Calculated properties

ZnInGaO4 [R3m], Fe on Ga's site, ordered model, neutral, 5 unpaired electrons, 1e20 defects/cm³ by PBEsol (partly with r2SCAN force constants) + T-matrix and Boltzmann transport (remark: the same calculation in r2SCAN missed its lab check; leaves out scattering by the defect's spin or reorientation; the real, disordered material conducts heat much less well) → in-plane (⊥ c) lattice thermal conductivity at 300 K 25.3 W/(m·K), κph(300 K) along c 18.5 W/(m·K)
(101) surface of α-cristobalite SiO2 with a single-silanol density of 4.9 nm⁻², C atom (bonded to 3 H and Al; C-Al 1.99 Å; one of 2 alike) of intact adsorbed AlMe3, areal coverage of 0.61 per square nanometer by r2SCAN+rVV10 → C–H bond length 1.10 Å, height relative to the topmost heavy atom of the surface before adsorption 1.4 Å